DFT results

Formula  Symmetry  System  Theory  Remark  Result  measured
orthorhombic Hg3SSeTe  Imm2  -  GGA-PBEsol  -  D(E) averaged from about 0.2 eV below to about 0.2 eV above EF 0.450 states/eV per atom  -
InBi  Immm  +1% uniaxial strain along [100], other dimensions held  GGA-PBE  -  D(E) averaged from about 0.2 eV below to about 0.2 eV above EF 0.441 states/eV per atom; Fermi velocity averaged over the Fermi surface 11.43 10⁵ m/s  -
tetragonal Bi2GaTl  P4/mmm  in the TlInBi2 lattice  GGA-PBE  doubtful: the k-mesh, or the interpolation on it, may be too coarse  D(E) averaged from about 0.2 eV below to about 0.2 eV above EF 0.511 states/eV per atom; Fermi velocity averaged over the Fermi surface 6.618 10⁵ m/s  -
hexagonal SnIn2CdO6  P-6m2  -  revPBE  -  D(E) averaged from about 0.2 eV below to about 0.2 eV above EF 0.096 states/eV per atom  -
rhombohedral FeNi3  R-3m  -  GGA-PBEsol  -  D(E) averaged from about 0.2 eV below to about 0.2 eV above EF 1.213 states/eV per atom; Fermi velocity averaged over the Fermi surface 2.683 10⁵ m/s; spin polarisation near the Fermi level -64.59 %; largest atomic spin magnetic moment 2.370 μ_B  FeNi3 (Cu3Au type, Pm-3m): ordered moment 2.97 μB (for Fe, ordered, neutron diffraction)
orthorhombic ordered Ta0.5Nb0.5Ni3  Pmm2  -  WC  -  D(E) averaged from about 0.2 eV below to about 0.2 eV above EF 0.651 states/eV per atom  -
trigonal AlCuCo  P3m1  -  GGA-PBEsol  -  D(E) averaged from about 0.2 eV below to about 0.2 eV above EF 0.860 states/eV per atom; Fermi velocity averaged over the Fermi surface 2.594 10⁵ m/s; spin polarisation near the Fermi level -47.72 %; shear modulus (VRH average) 59.78 GPa; Hill Young's modulus EH 158.1 GPa; elastic stiffness constant C11 244.5 GPa  -
Ag3Zn3Ga2  Pmm2  -  GGA-PBEsol  -  D(E) averaged from about 0.2 eV below to about 0.2 eV above EF 0.220 states/eV per atom  -
orthorhombic ordered In0.5Al0.5Sb  Amm2  -  PBE+D3(BJ)  doubtful: it relaxed to a cell whose proportions differ from the given one's by over 8%  D(E) averaged from about 0.2 eV below to about 0.2 eV above EF 0.352 states/eV per atom  -
MnSe  P63/mmc  -  GGA-PBE  not the ground state  D(E) averaged from about 0.2 eV below to about 0.2 eV above EF 0.584 states/eV per atom; Fermi velocity averaged over the Fermi surface 4.180 10⁵ m/s; spin polarisation near the Fermi level 16.29 %; largest atomic spin magnetic moment 3.977 μ_B  -
hexagonal ScLuMg6  P-6m2  -  r2SCAN meta-GGA  -  D(E) averaged from about 0.2 eV below to about 0.2 eV above EF 0.803 states/eV per atom  -
hexagonal ordered W0.25Mo0.75N  P-6m2  -4.5% [0001] uniaxial strain  GGA-PBE  -  D(E) averaged from about 0.2 eV below to about 0.2 eV above EF 0.373 states/eV per atom  -
rock salt aluminium arsenide  Fm-3m  -  PW91  -  D(E) averaged from about 0.2 eV below to about 0.2 eV above EF 0.405 states/eV per atom; Fermi velocity averaged over the Fermi surface 7.485 10⁵ m/s  -
rhombohedral NbTe2 (niobium(IV) telluride)  R3m  -  rev-vdW-DF2  -  D(E) averaged from about 0.2 eV below to about 0.2 eV above EF 0.937 states/eV per atom; Fermi velocity averaged over the Fermi surface 2.487 10⁵ m/s  -
monoclinic ordered NiSi0.25Ge0.75  Pm  +1% isotropic strain within the (001) plane  TPSS  -  D(E) averaged from about 0.2 eV below to about 0.2 eV above EF 0.294 states/eV per atom  -
monoclinic ordered TiSi0.5Ge0.5  C2/m  -1.2% isotropic strain within the (001) plane  GGA-PBE  -  D(E) averaged from about 0.2 eV below to about 0.2 eV above EF 0.527 states/eV per atom; E_strained − E_unstrained 2.437 meV/atom; direction-averaged in-plane stress σip (positive for tension) -2.191 GPa  -
CrTiN2  P4/mmm  +2.4% uniaxial strain along [001]  r2SCAN meta-GGA  -  D(E) averaged from about 0.2 eV below to about 0.2 eV above EF 0.319 states/eV per atom; Fermi velocity averaged over the Fermi surface 5.848 10⁵ m/s; spin polarisation near the Fermi level -15.09 %; largest atomic spin magnetic moment 2.730 μ_B; E_strained − E_unstrained 8.565 meV/atom; σ (uniaxial, tension positive) 11.74 GPa  -
orthorhombic ZrSi2C2Sn  Imm2  -  GGA-PBEsol  -  D(E) averaged from about 0.2 eV below to about 0.2 eV above EF 0.462 states/eV per atom  -
monoclinic CoMnAs4  P2/m  -  LAK  -  D(E) averaged from about 0.2 eV below to about 0.2 eV above EF 0.323 states/eV per atom; spin polarisation near the Fermi level -50.57 %; largest atomic spin magnetic moment 2.117 μ_B  -
orthorhombic CSi2  Imma  -  GGA-PBE  -  D(E) averaged from about 0.2 eV below to about 0.2 eV above EF 0.166 states/eV per atom  -
trigonal GaCuOTe  P3m1  pressure: 1.5 GPa  SCAN  -  D(E) averaged from about 0.2 eV below to about 0.2 eV above EF 0.448 states/eV per atom; Fermi velocity averaged over the Fermi surface 4.753 10⁵ m/s  -
orthorhombic AgLiAsCl  Pmmn  -  PBE+D3  doubtful: the k-mesh, or the interpolation on it, may be too coarse  D(E) averaged from about 0.2 eV below to about 0.2 eV above EF 0.220 states/eV per atom  -
cubic Sc2AgAu  Fm-3m  -  r2SCAN meta-GGA  -  D(E) averaged from about 0.2 eV below to about 0.2 eV above EF 0.671 states/eV per atom; Fermi velocity averaged over the Fermi surface 4.819 10⁵ m/s  -
hexagonal InB3N2P2  P-6m2  -  rVV10  -  D(E) averaged from about 0.2 eV below to about 0.2 eV above EF 0.071 states/eV per atom  -